| Compound | Case | Method | Remark | Highest occupied level of the slab (before the step, relative to vacuum) [eV] | Lowest unoccupied level of the slab (before the step, relative to vacuum) [eV] | Highest occupied level of the slab (after the step, with any gaseous product gone, relative to vacuum) [eV] | Lowest unoccupied level of the slab (after the step, with any gaseous product gone, relative to vacuum) [eV] |
|---|---|---|---|---|---|---|---|
| amorphous SiO2 with 1.4 free OH per nm² | etch step (*O)2Si(OH)2 + H2O(g) + H2O(g) → (*O)Si(OH)3 + *OH + H2O(g) (H2O breaking the Si-O back bond, with a second H2O as the proton's relay; once the site has reacted with 1 H2O), at the Si that starts bonded to O at 1.61, O at 1.63, O at 1.63 and O at 1.64 Å, whose 1.61 Å bond breaks, 1.45 nm² cell | r²SCAN+rVV10 | one patch of a glass that a learned potential made; one site of one small amorphous model; the surface is metastable, as it has a lower form | -7.82 | -1.82 | -7.82 | -2.03 |